DFT results

zinc-blende Si0.5Ge0.5, Ge self-interstitial (Ge(i)), an ordered alloy, charge +1, spin 1/2, about Cs symmetry, nucleus: Si with 4 Ge at 2.40 to 2.51 Å and 1 Si at 2.44 Å, 2.44 Å from the atom with the most spin, mean of 2 alike by DD-PBE0 on HSE06 geometries (remark: this charge is never the stable one) => spin density integrated over the atom's Voronoi cell 0.036 electrons
free-standing pristine monolayer h-BN, at 2% biaxial tension by r2SCAN+rVV10 => E_HOMO vs. vacuum -6.12 eV, ε_LUMO relative to E_vac -0.92 eV
the reaction acac* → CH3CCHC(CH3)O* + O* on Si-terminated CoSi2(111), acac: acetylacetonate by rev-vdW-DF2 (remark: this method missed its lab check) => forward activation barrier from the adsorbed reactant 0.41 eV
α-quartz silica, interstitial Li atom (Li(i)), net spin 0 μB at charge +1 and 1 μB at charge 0 by r2SCAN + one-dimensional multiphonon theory with HSE06 coupling (remark: one charge is never the lowest (negative U); from an extrapolated curve; other routes probably dominate; such values missed their lab check badly, and real capture can be far faster) => electron capture cross section by direct multiphonon emission at 300 K for the defect in charge state +1 2.7e-22 cm²
native oxide of Co metal (wurtzite CoO(0001) model, 5.7 bridging OH groups per nm²), reaction MoCl5 → MoCl4* + Cl* at a full inhibitor layer of acetylacetone (enol) (bound by Hacac + OH* → C5H7O2* + H2O; 2.8 per nm²), less one molecule per cell,, 1.40 nm² cell, gas at 10 Pa by transition-state theory on rev-vdW-DF2//r2SCAN+rVV10 (remark: not checked against measurements; a product has no bond to the surface, and might desorb; a surface atom is drawn up, over an unknown barrier; its electronic state is in doubt; the product can fall back, so it assumes a further step that takes 1 s; this method nearly closes the oxide's gap; with estimated vibrations) => log₁₀ of the net reaction rate per surface site (s⁻¹) at 250 °C, side reactions ignored -7.3, log₁₀ of the net reaction rate per surface site (s⁻¹) at 400 °C, side reactions ignored -5.6, log₁₀ of the net reaction rate per surface site (s⁻¹) at 550 °C, side reactions ignored -4.4
wurtzite Al0.67Sc0.33N(0001) film sandwiched between Ti-terminated TiN(111) electrodes under short-circuit conditions, 8 cation planes thick, ordered alloy with zigzag chains of the rarer cation, rock-salt TiN strained to fit the film, abrupt single-domain model, with 1 N added for each outermost cation at its top interface, polarized toward the top interface by r2SCAN+rVV10 (remark: not checked against measurements; the electrode is strained by up to 5.6%) => electron barrier shift ΔΦ_e at the upper interface (nonstoichiometric minus stoichiometric) 0.26 eV
Pd–Sb pair (neutral atoms, isolated), lowest electronic state found, spin-unrestricted by scalar-relativistic LDA (remark: unlike r2SCAN's) => net unpaired electron count at an internuclear distance of 0.4 Å 1, net unpaired electron count at an internuclear distance of 0.5 Å 3, net unpaired electron count at an internuclear distance of 1.2 Å 1, net unpaired electron count at an internuclear distance of 1.5 Å 1, net unpaired electron count at an internuclear distance of 1.6 Å 1, net unpaired electron count at an internuclear distance of 2.2 Å 1
Rh(PF3)3* → Rh(PF3)2* + PF3* on Rh(111) by r2SCAN+rVV10//rev-vdW-DF2 (remark: this method puts whole depositions too far uphill; a bond is so stretched that an adsorbate may be little more than its pieces; the slab's lower magnetic state isn't used) => ΔE of reaction with adsorbates at infinite separation -0.04 eV
C in Fd-3m, Nb on C's site, charge -1, 2 unpaired electrons, no free-carrier scattering by r2SCAN + T-matrix and Boltzmann transport (remark: this method missed its lab check on dopants that give free carriers; leaves out scattering by the defect's spin or reorientation) => κ_lat(300 K) at a defect concentration of 1×10¹⁷ cm⁻³ 2320 W/mK, lattice thermal conductivity at 300 K for a defect concentration of 1 × 10¹⁸ cm⁻³ 2150 W/mK, lattice thermal conductivity at 300 K for a defect concentration of 1 × 10¹⁹ cm⁻³ 1450 W/mK, phonon thermal conductivity at 300 K and a defect density of 1 × 10²⁰ cm⁻³ 460 W/mK
3C-SiC in F-43m, Li on Si's site, neutral, 3 unpaired electrons, 1e20 defects/cm³, 300 K, relaxation-time approximation by HSE06 (partly with r2SCAN force constants) + T-matrix and Boltzmann transport (remark: the same calculation in r2SCAN missed its lab check; leaves out scattering by the defect's spin or reorientation; may not be converged in the phonon mesh; the change in the bonds probably reaches beyond the atoms calculated; from a small supercell, whose images affect the defect strongly) => frequency at which the cumulative κ_L reaches 50% of its total 2.6 THz, phonon mean-free-path threshold below which 50% of heat conduction occurs 1500 nm
gaseous ZrCl3(NCO), name: trichloro(isocyanato)zirconium by ωB97M-V//ωB97X-D3(BJ) => N 2p character of the vertically ionized orbital 51 %, O 2p character of the vertically ionized orbital 28 %, Cl 3p character of the vertically ionized orbital 17 %, r.m.s. radius of the orbital that loses an electron on vertical ionisation 2.1 angstrom
hexagonal lanthanum oxide, vacancy–N defect pair (V(La)–N(O)), in its lowest form at each charge by HSE (remark: the supercell may bias an open shell's anisotropy; not checked against measurements) => lowest principal value of the force dipole tensor at defect charge q = +1, Fermi level at the top of the valence band (positive when it dilates the crystal) -1.4 eV, intermediate principal component of the defect elastic dipole in charge state +1, Fermi energy at the valence-band maximum, positive for a defect that expands the host 0.8 eV, largest principal elastic dipole component, q = +1, Fermi level referenced to and set at the VBM (positive sign for lattice dilation) 6.1 eV